{"compound": "TiV₅Sn₂", "space_group": "P4̄m2, No. 115", "method": "r²SCAN", "normalized volume derivative of the magnetic moment, (V/M)(dM/dV)": 2.25, "K [GPa]": 116}
{"compound": "Fe₂NiPd₆", "space_group": "Fmmm, No. 69", "method": "r²SCAN", "normalized volume derivative of the magnetic moment, (V/M)(dM/dV)": 0.15, "K [GPa]": 181}
{"compound": "Ba3Ca2Bi3", "space_group": "P63/mcm", "method": "r²SCAN+rVV10", "normalized volume derivative of the magnetic moment, (V/M)(dM/dV)": 0.00, "K [GPa]": 28.9}
{"compound": "Mn3Ni2Pt3", "space_group": "Immm", "method": "r²SCAN", "normalized volume derivative of the magnetic moment, (V/M)(dM/dV)": 0.52, "K [GPa]": 186}
{"compound": "CoRhIr₂", "space_group": "C2/m, No. 12", "method": "r²SCAN", "normalized volume derivative of the magnetic moment, (V/M)(dM/dV)": 1.13, "K [GPa]": 299}
{"compound": "EuTaO4", "space_group": "C2/c", "method": "r²SCAN", "normalized volume derivative of the magnetic moment, (V/M)(dM/dV)": 0.12, "K [GPa]": 147}
{"compound": "NbNi₃Se₄", "space_group": "P4̄3m, No. 215", "method": "r²SCAN", "normalized volume derivative of the magnetic moment, (V/M)(dM/dV)": 0.24, "K [GPa]": 45.3}
{"compound": "Mn₃Al₄", "space_group": "C2/m, No. 12", "method": "r²SCAN", "normalized volume derivative of the magnetic moment, (V/M)(dM/dV)": 1.48, "K [GPa]": 70.9}
{"compound": "Ba2CuZnO2Se2", "space_group": "P3m1", "method": "r²SCAN", "normalized volume derivative of the magnetic moment, (V/M)(dM/dV)": 1.36, "K [GPa]": 54.8}
{"compound": "ScFe4Ge6", "space_group": "Fmm2", "method": "r²SCAN", "normalized volume derivative of the magnetic moment, (V/M)(dM/dV)": 5.40, "K [GPa]": 119}
{"compound": "SmCoSi", "space_group": "P4/nmm, No. 129", "method": "r²SCAN", "remark": "4f moments left out", "normalized volume derivative of the magnetic moment, (V/M)(dM/dV)": 1.35, "K [GPa]": 77.8}
{"compound": "Ni₂IrGe", "space_group": "P4/mmm, No. 123", "method": "r²SCAN", "normalized volume derivative of the magnetic moment, (V/M)(dM/dV)": 2.07, "K [GPa]": 236}
{"compound": "Ti₆MoCo₅", "space_group": "Immm, No. 71", "method": "r²SCAN", "normalized volume derivative of the magnetic moment, (V/M)(dM/dV)": 2.64, "K [GPa]": 159}
{"compound": "La₂MnNiGe₄", "space_group": "Amm2, No. 38", "method": "r²SCAN", "normalized volume derivative of the magnetic moment, (V/M)(dM/dV)": 0.69, "K [GPa]": 84.0}
{"compound": "Ti₄Co₂In₅", "space_group": "P2/m, No. 10", "method": "r²SCAN", "normalized volume derivative of the magnetic moment, (V/M)(dM/dV)": 3.61, "K [GPa]": 103}
{"compound": "NbFe₄Sn", "space_group": "F4̄3m, No. 216", "method": "r²SCAN", "normalized volume derivative of the magnetic moment, (V/M)(dM/dV)": 0.92, "K [GPa]": 159}